DFT results

YAl₂N₃ (yttrium aluminum nitride) in Cm
functional: DFT (PBE)
⟨dNN⟩ (Y site, 4-fold coordination): 2.195 Å